4H-SiC, V_C-Ge_Si complex, hk configuration, Si(h) and C(k) sites, total magnetic moment 1 μ_B for q = +1 and 0 μ_B for q = 0 / HISS (remark: a lower electronic state was found; such values missed their lab check) / relaxation energy (charge +1, from the geometry of charge 0) 0.77 eV / Huang Rhys factor (charge +1, from the geometry of charge 0) 20 / effective phonon energy (charge +1, along the +1/0 configuration coordinate) 36 meV / relaxation energy (charge 0, from the geometry of charge +1) 0.71 eV / Huang Rhys factor (charge 0, from the geometry of charge +1) 17 / effective phonon energy (charge 0, along the +1/0 configuration coordinate) 38 meV
alpha-Al2O3, Ta_i defect, μ_tot(q = +1) = 2 μB, μ_tot(q = 0) = 1 μB / DD-r2SCAN (remark: such values missed their lab check) / relaxation energy (charge +1, from the geometry of charge 0) 1.85 eV / Huang Rhys factor (charge +1, from the geometry of charge 0) 49 / effective phonon energy (charge +1, along the +1/0 configuration coordinate) 32 meV / relaxation energy (charge 0, from the geometry of charge +1) 1.34 eV / Huang Rhys factor (charge 0, from the geometry of charge +1) 32 / effective phonon energy (charge 0, along the +1/0 configuration coordinate) 34 meV
m-HfO2, V_O-Ba_Hf complex, O site surrounded by 3 Hf atoms averaging 2.08 Å away, m_tot(q = +2) = 0 μB, m_tot(q = +1) = 1 μB / HISS (remark: one charge is never the lowest (negative U); such values missed their lab check) / relaxation energy (charge +1, from the geometry of charge +2) 4.57 eV